First-principles data

GGA-PBEsol run on α-CsCl [Pm-3m], (110) surface, 11.5 Å film finished: electron affinity = 0.96 eV
GGA-PBE run on (1 1 1)-oriented L12 Fe3Pt surface, 8.6 Å thin film finished: surface energy = 1.92 J/m²
GGA-PBE run on α-trisilicon tetranitride [P31c, #159], Al_Si center (site 2 of 2), 1 out of 12 finished: substitution energy = 1.39 eV
PBEsol+D3(BJ) run on (11-20)-oriented CuGaOS surface [P3m1, #156], 6.9 Å thin film (remark: doubtful: it includes the strain energy of another functional's geometry) finished: surface energy = 0.65 J/m²
r2SCAN+D3(BJ) run on matlockite-type calcium hydride bromide, 2D sheet, 2-layer stack finished: calculated smallest direct gap = 4.677 eV
LDA run on ordered Mg0.5Zn0.5O [P-4m2, #115], Cu_Mg center, 1 out of 8 finished: substitution energy = 5.25 eV
rSCAN run on Ti2ZrCN2 [P3m1, #156] finished: density of states within about 0.4 eV of the Fermi level = 0.346 states/eV per atom
LDA run on ordered Sn0.125Si0.875 [P-43m, #215], Ga_Si center (next to 4 Si), 1 out of 28 finished: calculated gap between filled and empty levels = 0.000 eV
LDA run on α-Al2O3 [R-3c], Ti substituting for Al, 1 in 16 (remark: doubtful: it includes the strain energy of another functional's geometry) finished: substitution energy = 1.62 eV
HSE run on (1 0 0)-oriented ordered Si0.5Sn0.5 surface [Imm2, #44], H-terminated 8.4 Å slab finished: calculated smallest direct gap = 1.728 eV
MACE-MPA-0+D3(BJ) (machine-learned potential) run on BiSbSe2Te [C2/m, #12] finished: volume = 29.1 Å³ per atom
PET-OMat-S+D3(BJ) (machine-learned potential) run on ZnSn3O4 [I4mm], sheet, 3 layers finished: cleavage energy = 0.42 J/m²